Computed values

[AMSET (on HSE06's bands)] ScSbSe3 [R3m]: μn (photodiode) = 31.7 cm²/(V s), hole mobility in the photodiode = 38.2 cm²/(V s)
[AMSET (on r²SCAN's bands)] Zn3TeSe2 [Cc], wavelength: 580, thickness: 500, diameter: 5, bias: 0, gap: G0W0, bands: semilocal: μn (photodiode) = 549.9 cm²/(V s), hole mobility in the photodiode = 48.2 cm²/(V s)
[AMSET (on r²SCAN's bands)] SnSe2 [Fdd2], wavelength: 470, thickness: 400, diameter: 20, bias: 0.8, gap: HSE06, bands: semilocal, shift: -0.28 (remark: with an input set by hand): μn (photodiode) = 70.2 cm²/(V s), hole mobility in the photodiode = 0.4 cm²/(V s)
[AMSET (on r²SCAN's bands)] Na2Si2S5 [Cmcm], wavelength: 355, thickness: 2000, diameter: 80, bias: 5, gap: HSE06, bands: semilocal, hole mobility: 0.8 (remark: with an input set by hand): μn (photodiode) = 4.6 cm²/(V s)
[AMSET (on HSE06's bands)] Te2Se [P63mc]: μn (photodiode) = 253.4 cm²/(V s), hole mobility in the photodiode = 85.6 cm²/(V s)
[AMSET (on r²SCAN's bands)] La3YO6 [Ia-3], wavelength: 193, thickness: 2000, diameter: 80, bias: 5, gap: HSE06, bands: semilocal: μn (photodiode) = 51.5 cm²/(V s), hole mobility in the photodiode = 12.8 cm²/(V s)
[AMSET (on r²SCAN's bands)] Sn3MoO6 [C2/c]: μn (photodiode) = 5.3 cm²/(V s), hole mobility in the photodiode = 1.6 cm²/(V s)
[AMSET (on r²SCAN's bands)] Sc2TeO6 [P321], wavelength: 248, thickness: 2000, diameter: 50, bias: 3, gap: HSE06, bands: semilocal: μn (photodiode) = 40.5 cm²/(V s), hole mobility in the photodiode = 2.8 cm²/(V s)
[AMSET (on r²SCAN's bands)] Sn2MoO5 [P21/c]: μn (photodiode) = 3.2 cm²/(V s), hole mobility in the photodiode = 3.3 cm²/(V s)
[AMSET (on HSE06's bands)] Ga6Se7 [P21/m], wavelength: 570, thickness: 1500, diameter: 20, bias: 2, gap: HSE06, bands: hse06: μn (photodiode) = 40.8 cm²/(V s), hole mobility in the photodiode = 7.8 cm²/(V s)
[AMSET (on r²SCAN's bands)] GeSiO4 [I-4]: μn (photodiode) = 55.3 cm²/(V s), hole mobility in the photodiode = 0.7 cm²/(V s)
[AMSET (on HSE06's bands)] Ga4SnSb2Se [I-42m]: μn (photodiode) = 4512.2 cm²/(V s), hole mobility in the photodiode = 349.7 cm²/(V s)